Computed values

* the aqueous cleavage of the Ti-O bond of Ti(OSiH3)2(OH)-OSiH3 (a cluster model of a silicate of Ti) by H2O2 (keeping its O-O bond), 3 further explicit waters, etchant at 1 mol/L, a path on which the metal first binds the new group: ωB97M-V/C-PCM//B3LYP-D4 (remark: this method missed its lab check; the change with temperature is unreliable; the metal has fewer neighbors than in many solids, so may react far more easily than its film; the metal may hold too few waters; ωB97M-V's barriers on metals are below measured ones; forms with a further bridge, which can be much lower, were left out) log10 of the Eyring rate per bond in s⁻¹ (80 °C, 1 mol/L of etchant) 3.8
* adsorbate-free Ti(0001), surface Ti atom (bonded to H and 9 Ti, and to N of the adsorbate; 0.1 Å above the adsorbate-free surface's top heavy atom) beside the adsorbed product of the step N2H4 → NHNH2* + H* (N2H4 dissociates at a bond to H), 0.84 nm⁻² coverage: RPBE ΔSCF on r²SCAN+rVV10 geometries (remark: its lab check passed, but had no case like this; the product may have lower forms) core-level Ti 2p3/2 binding energy (from the Fermi level, calibrated to one measured line) 453.85 eV, core-level Ti 2p3/2 binding-energy shift (relative to the substrate's own line) 0.11 eV
* the reaction CoCp(CO)2* → Co(cyclo[CCHCHCHCH])(CO)2* + H* on Si-terminated CoSi2(111) precovered with 8.1 Cl per nm², 1.49 nm² cell: r²SCAN+rVV10//rev-vdW-DF2 (remark: the same calculation in rev-vdW-DF2 missed its lab check on clean surfaces' barriers; the surface itself rearranges; the layer rearranges into a higher form than its reference, and a lower one may exist; it binds differently on the clean surface) energy of the transition state less that on the clean surface, both relative to the gas 2.92 eV
* Cl in-diffusion at Si-terminated NbSi2(10-12), 1.0 × 10¹⁴ Cl atoms/cm², from the preferred adsorption site to the preferred site up to 2.15 Å below the surface: RPBE + harmonic transition-state theory on rescaled rev-vdW-DF2 geometries and vibrations (remark: not checked against measurements; a host atom moved far off its site; a lower route may have been missed; rough, as the saddle is mainly a motion of other atoms) log10 of the rate constant in s⁻¹ (200 °C) -59.8, log10 of the rate constant in s⁻¹ (300 °C) -47.2, log10 of the rate constant in s⁻¹ (400 °C) -38.4